DFT results

DD-PBE0 on HSE06 geometries gives an As(Si) center in beta-trisilicon tetranitride [P6_3/m, hexagonal] (charge -2, spin 1/2, about C1 symmetry, nucleus: N with 2 Si at 1.71 Å and 1 As at 1.91 Å, 1.91 Å from the atom with the most spin) (remark: this charge is never the stable one) an isotropic hyperfine parameter A_iso of ¹⁴N of 0.99 MHz, a ¹⁴N dipolar HFCC A_dip (A∥ = A_iso + 2A_dip) of 2.45 MHz, a ¹⁴N nuclear quadrupole coupling constant of -3.02 MHz and an atomic spin population (Voronoi partitioning) of 0.049 electrons. hybrid DFT (HSE06) gives a H(i) center in GaN (gallium(III) nitride) (charge 0, spin 1/2, about C3v symmetry, nucleus: N with 4 Ga at 1.94 to 1.95 Å, 5.18 Å from the atom with the most spin, mean of 3 alike) (remark: this charge is never the stable one) an isotropic hyperfine parameter A_iso of ¹⁴N of 2.07 MHz, a ¹⁴N dipolar HFCC A_dip (A∥ = A_iso + 2A_dip) of 0.34 MHz, a ¹⁴N nuclear quadrupole coupling constant of 0.06 MHz, an atomic spin population (Voronoi partitioning) of 0.006 electrons, a s contribution to the site's PAW-sphere spin magnetisation of 0.001 electrons and an atomic p spin population ρp (PAW sphere) of 0.004 electrons.